Calculated properties

At the r2SCAN+rVV10 level, an As_i center in paraguanajuatite (Bi2Se3) shows a Bader charge of the As atom (defect charge +3) of 0.68 e and a Bader charge of the As atom (defect charge -1) of -0.13 e.